r2SCAN predicts that Ti5Pd in P4/mmm (+0.8% uniaxial strain along [001]) has a N(E) within ~0.2 eV of EF of 1.135 states/eV per atom, an elastic strain energy of 0.185 meV atom⁻¹ and a tension-positive uniaxial stress of 0.681 GPa.

rMS-RPBEl gives Ta₂Nb₂VC₅ in R3m, no. 160 (-0.75% biaxial strain in the (0001) plane) a N(E) within ~0.2 eV of EF of 0.377 states/eV per atom.

SCAN predicts that B2 VRu in Pm-3m (+2.4% uniaxial strain along [111], other dimensions held) has a N(E) within ~0.2 eV of EF of 1.562 states/eV per atom, a mean magnitude of the group velocity on the Fermi surface of 3.142 10⁵ m/s, an elastic strain energy of 7.908 meV atom⁻¹ and a tension-positive uniaxial stress of 9.309 GPa.

LDA gives Y₂BiO₂ in I4/mmm, no. 139 (at 7.5 GPa) a N(E) within ~0.2 eV of EF of 0.115 states/eV per atom.

sX-LDA gives ZrTa₃ in Fm-3m, no. 225 a N(E) within ~0.2 eV of EF of 1.349 states/eV per atom and a mean magnitude of the group velocity on the Fermi surface of 5.406 10⁵ m/s.

r2SCAN+rVV10 gives Mo₂Al₃ in I4/mmm, no. 139 (remark: doubtful) a N(E) within ~0.2 eV of EF of 0.459 states/eV per atom.

PBEsol+SOC gives CaNbO₃ in Pm-3m, no. 221 (on the lattice of CaVO3) a N(E) within ~0.2 eV of EF of 0.192 states/eV per atom.

r2SCAN predicts that Mn3Pt2Fe3 in R-3m (at 1.5 GPa) (remark: not the ground state) has a N(E) within ~0.2 eV of EF of 0.477 states/eV per atom, a spin polarization around the Fermi energy of -46.75 % and a largest local spin magnetic moment μ_spin of 3.650 Bohr magnetons.

r2SCAN gives Mg₃Ni₂PdGa₃ in P-6, no. 174 (+2% uniaxial strain along [11-20], other dimensions held) a N(E) within ~0.2 eV of EF of 0.439 states/eV per atom and a tension-positive uniaxial stress of 3.329 GPa.

rev-vdW-DF2 predicts that WSn₂S₆ in C2/m, no. 12 (-2% uniaxial strain along [010]) has a N(E) within ~0.2 eV of EF of 0.551 states/eV per atom, an elastic strain energy of 3.151 meV atom⁻¹ and a tension-positive uniaxial stress of -2.092 GPa.

r2SCAN gives MnRhAu in P4/nmm a N(E) within ~0.2 eV of EF of 0.564 states/eV per atom, a spin polarization around the Fermi energy of 16.09 % and a largest local spin magnetic moment μ_spin of 4.028 Bohr magnetons.

HSE06 gives BaZnGa₂Al in I-4m2, no. 119 a N(E) within ~0.2 eV of EF of 0.277 states/eV per atom.

PBEsol gives MnNi₂Ga in P4/mmm, no. 123 a N(E) within ~0.2 eV of EF of 0.500 states/eV per atom, a mean magnitude of the group velocity on the Fermi surface of 3.442 10⁵ m/s, a spin polarization around the Fermi energy of -39.22 %, a largest local spin magnetic moment μ_spin of 3.300 Bohr magnetons, an E_MAE (easy axis > 0) of -0.022 meV atom⁻¹ and a magnetocrystalline anisotropy energy per unit volume (positive values favor an easy axis) of -0.297 MJ/m³. As measured, MnNi2Ga (L2_1 austenite, Fm-3m) has an ordered moment of 3.84 μB (for Mn, neutron diffraction). As measured, MnNi2Ga (martensite) has a magnetic anisotropy constant of 0.117 MJ/m³.

AM05 predicts that UNiP₂ in P4/nmm, no. 129 has a N(E) within ~0.2 eV of EF of 1.334 states/eV per atom, a spin polarization around the Fermi energy of 64.25 % and a largest local spin magnetic moment μ_spin of 1.071 Bohr magnetons.

r2SCAN gives MnAgIn₂Te₄ in I-42m, no. 121 (+3% biaxial strain in the (001) plane, other dimensions held) a N(E) within ~0.2 eV of EF of 0.364 states/eV per atom, a spin polarization around the Fermi energy of -58.69 % and a largest local spin magnetic moment μ_spin of 4.222 Bohr magnetons.

WC gives TiNi₂Si₆ in Immm, no. 71 a N(E) within ~0.2 eV of EF of 0.437 states/eV per atom.

rMS-RPBEl predicts that EuCu2Si2 in I4/mmm (at 16 GPa) has a N(E) within ~0.2 eV of EF of 1.092 states/eV per atom, a spin polarization around the Fermi energy of 75.48 % and a largest local spin magnetic moment μ_spin of 6.390 Bohr magnetons.

r2SCAN predicts that Rh₂CoPb in I4/mmm, no. 139 (remark: doubtful: it relaxed to a cell whose proportions differ from the given one's by over 8%) has a N(E) within ~0.2 eV of EF of 0.362 states/eV per atom, a mean magnitude of the group velocity on the Fermi surface of 5.993 10⁵ m/s, a spin polarization around the Fermi energy of -9.80 % and a largest local spin magnetic moment μ_spin of 2.114 Bohr magnetons.

mBEEF predicts that 1T-MoS₂ (at 2 GPa) has a N(E) within ~0.2 eV of EF of 0.414 states/eV per atom and a mean magnitude of the group velocity on the Fermi surface of 3.998 10⁵ m/s.

rSCAN gives Ta₂MoMn in Fm-3m, no. 225 a N(E) within ~0.2 eV of EF of 0.703 states/eV per atom and a mean magnitude of the group velocity on the Fermi surface of 4.547 10⁵ m/s.

r2SCAN+SOC predicts that La₂InO₂ in I4/mmm, no. 139 (-1.6% biaxial strain in the (001) plane) has a N(E) within ~0.2 eV of EF of 0.788 states/eV per atom, an elastic strain energy of 3.703 meV atom⁻¹ and a mean biaxial stress (tension positive) of -1.857 GPa.

rev-vdW-DF2 predicts that Mn₂SnPb₃ in Fmm2, no. 42 (-1.2% biaxial strain in the (001) plane) has a N(E) within ~0.2 eV of EF of 0.684 states/eV per atom, a spin polarization around the Fermi energy of -12.01 % and a largest local spin magnetic moment μ_spin of 2.781 Bohr magnetons.

rev-vdW-DF2 gives Pt₅PbP in P4/mmm, no. 123 a N(E) within ~0.2 eV of EF of 0.342 states/eV per atom.

SCAN gives BaSrAu3 in Amm2 a N(E) within ~0.2 eV of EF of 0.407 states/eV per atom.